Crystal; Symmetry; Case; Method; Result
trigonal Al3Cu3SeS5; P31m; at the lattice parameters of Sc3Cu3SeS5; HSE06; "calculated smallest direct gap 2.262 eV; hole mass (harmonic mean over directions) 0.919 m_e"
AgPbOBr; P4/nmm; at 4 GPa; DD-RSH-CAM; calculated smallest direct gap 2.212 eV
NaCaClBr2; Cmcm; -; HSE06; calculated smallest direct gap 5.576 eV
rhombohedral Pb5Hf3Ti2O15; R3m; pressure: 5 GPa; HSE06; calculated smallest direct gap 3.830 eV
Ge-III; -; +1% biaxial (001) strain at constant perpendicular cell length; optB88-vdW; calculated smallest direct gap 0.374 eV
cubic Ba3WO6; Fm-3m; pressure: 10 GPa; HSE06; "calculated smallest direct gap 4.161 eV; hole mass (harmonic mean over directions) 0.714 m_e"
cubic CaTiF6; Fm-3m; +2% (001) biaxial strain; r2SCAN; calculated smallest direct gap 5.227 eV
Bi2ScS4I; C2/m; -; BLYP; calculated smallest direct gap 1.544 eV